Calculated properties

## MoGe₂ (001)/Cu (110) stack, lattice match 2
r2SCAN+rVV10 results
W_sep: 2.86 J m⁻²
shortest distance across the interface: 2.22 Å
ΔΦ (film relative to the substrate): -0.236 eV

## R-3m Ti8C5(01-12) on P-4m2 InGaAs2(100) [zincblende (110)]
r2SCAN+rVV10 with HSE06 band edges results
remark: this method failed a lab check: a barrier's change between two metals on one substrate
n-type SBH: -0.221 eV
p-type SBH: 0.780 eV

## Im-3m Ta(110) on I4/mmm Ba2ZnN2(001), fit 3
r2SCAN+rVV10 with HSE06 band edges results
remark: this method failed a lab check: a barrier's change between two metals on one substrate
n-type SBH: 0.128 eV
p-type SBH: 1.06 eV

## IrO₂ (110)/bcc W (100) stack, lattice match 2
r2SCAN+rVV10 results
W_sep: 5.36 J m⁻²
shortest distance across the interface: 2.04 Å
ΔΦ (film relative to the substrate): 1.78 eV

## I4/mmm Ba4Sb2O(101) on Cmc21 Si2N2O(100), fit 2
r2SCAN+rVV10 with HSE06 band edges results
VBO (film relative to the substrate): 2.32 eV
CBO (film relative to the substrate): -3.38 eV

## TiSi/GaSb (110)
r2SCAN with HSE06 band edges results
remark: this method failed a lab check: a barrier's change between two contacts on one III–V crystal; this method failed a lab check: a barrier's change between two nitrides or other such compounds on Si or Ge
n-type SBH: 0.383 eV
p-type SBH: 0.154 eV

## Ba₂ZnN₂ (110)/AlSb (110) heterojunction
r2SCAN+rVV10 with HSE06 band edges results
VBO (film relative to the substrate): -0.406 eV
CBO (film relative to the substrate): -0.777 eV

## Ni (111) on NaF (001)
r2SCAN+rVV10 results
remark: this method failed a lab check: a work of adhesion's change between two substrates
W_sep: 0.420 J m⁻²
work of adhesion (limited to the metal's work of cohesion): 0.418 J m⁻²
wetting angle: 146 deg

## AuSn₄ (010)/Ba₂ZrO₄ (001) stack
r2SCAN+rVV10 results
shortest distance across the interface: 2.14 Å
interfacial dipole shift: 2.51 eV

## ErAs/GaAs (001)
r2SCAN with HSE06 band edges results
remark: this method failed a lab check: a barrier's change between two contacts on one III–V crystal; this method failed a lab check: a barrier's change between two nitrides or other such compounds on Si or Ge; 4f levels left out
n-type SBH: 1.05 eV
p-type SBH: 0.176 eV
expt.: ErAs on GaAs: Schottky barrier for electrons = 0.88 eV ((100) face, n-type, as-deposited at 350-400 C, current-voltage)

## cubic LaAlO₃ (110)/SnO₂ (100) heterojunction
r2SCAN+rVV10 with HSE06 band edges results
VBO (film relative to the substrate): 0.856 eV
CBO (film relative to the substrate): 2.87 eV

## ScAl₃ (100) deposited on As₂Te₃ (100)
r2SCAN+rVV10 with HSE06 band edges results
remark: this method failed a lab check: a barrier's change between two metals on one substrate
n-type SBH: 0.190 eV
p-type SBH: 0.475 eV

## P4/mmm TiAl(110) on P-62m SrP(10-10)
r2SCAN+rVV10 with HSE06 band edges results
remark: this method failed a lab check: a barrier's change between two metals on one substrate
n-type SBH: 0.139 eV
p-type SBH: 0.996 eV

## Fm-3m MgO(100) on Cmcm KCuO2(010)
r2SCAN+rVV10 with HSE06 band edges results
VBO (film relative to the substrate): -1.12 eV
CBO (film relative to the substrate): 2.63 eV

## RuAl (100) deposited on Sr₂Ta₂O₇ (010)
r2SCAN+rVV10 with HSE06 band edges results
remark: this method failed a lab check: a barrier's change between two metals on one substrate
n-type SBH: -0.102 eV
p-type SBH: 4.46 eV

## Co3Nb on amorphous HfO2
r2SCAN meta-GGA results
remark: a learned potential made the glass; this method failed a lab check: effective work function on HfO₂
metal gate effective work function: 4.12 eV

## Cmc21 K2Se3(100) on R-3m NaHoS2(0001), fit 2
r2SCAN+rVV10 with HSE06 band edges results
remark: 4f levels left out
VBO (film relative to the substrate): -0.896 eV
CBO (film relative to the substrate): -2.52 eV

## amorphous MgO on 4H-SiC
dielectric-dependent PBE0 results
remark: a learned potential made the glass
calculated energy gap of the insulator: 5.66 eV

## Li (110)/Ru₄Si₃ (001) stack
r2SCAN+rVV10 results
W_sep: 2.53 J m⁻²
shortest distance across the interface: 2.45 Å
ΔΦ (film relative to the substrate): -1.24 eV

## PrOI (001)/MoSe₂ (0001) heterojunction
r2SCAN+rVV10 with HSE06 band edges results
remark: 4f levels left out
VBO (film relative to the substrate): -1.33 eV
CBO (film relative to the substrate): 1.59 eV

## Bi₃Ru/a-HfO₂ stack
r2SCAN with HSE06 band edges results
remark: a learned potential made the glass; doubtful
p-type SBH: 3.59 eV

## ScB₂ (112̄0)/Mo₃Ga (100) stack
r2SCAN+rVV10 results
W_sep: 3.66 J m⁻²
shortest distance across the interface: 2.06 Å
ΔΦ (film relative to the substrate): -0.414 eV

## P42/mnm ZnF2(110) on P212121 BeO2H2(001)
r2SCAN+rVV10 with HSE06 band edges results
VBO (film relative to the substrate): -0.680 eV
CBO (film relative to the substrate): -2.13 eV

## SrFI on SnSe2
r2SCAN+rVV10 with HSE06 band edges results
CBO (top layer relative to the bottom layer): 3.26 eV

## Ag (110)/Ag₂BaSnS₄ (100) stack
r2SCAN+rVV10 results
remark: this method failed a lab check: work of separation
W_sep: 0.864 J m⁻²

## LiF (100)/SrGeTeO₆ (112̄0) heterojunction
r2SCAN+rVV10 with HSE06 band edges results
VBO (film relative to the substrate): -1.70 eV
CBO (film relative to the substrate): 4.90 eV

## Mg₃NF₃ (100)/CsPbCl₃ (100) heterojunction
r2SCAN+rVV10 with HSE06 band edges results
VBO (film relative to the substrate): -0.947 eV
CBO (film relative to the substrate): 2.98 eV

## Cu(001) on Y2SiO5(001) (X2 oxyorthosilicate structure)
r2SCAN+rVV10 results
remark: this method failed a lab check: a work of adhesion's change between two substrates
W_sep: 1.05 J m⁻²
work of adhesion (limited to the metal's work of cohesion): 1.05 J m⁻²
wetting angle: 119 deg

## P21/c Ba3P14(010) on P-4m2 Ga2AsP(100) [zincblende (110)]
r2SCAN+rVV10 results
W_sep: 0.740 J m⁻²
shortest distance across the interface: 2.19 Å
interfacial dipole shift: -0.0822 eV

## Au (100)/PdS (001) stack
r2SCAN+rVV10 results
shortest distance across the interface: 2.48 Å
interfacial dipole shift: -0.142 eV

## Ti₃B₄ (001)/RbLaO₂ (101̄4) stack, lattice match 2
r2SCAN+rVV10 results
shortest distance across the interface: 1.93 Å
interfacial dipole shift: 3.27 eV

## TlI (010)/rhombohedral Al₂O₃ (011̄2) stack
r2SCAN+rVV10 results
W_sep: 0.528 J m⁻²
shortest distance across the interface: 2.75 Å
interfacial dipole shift: -0.637 eV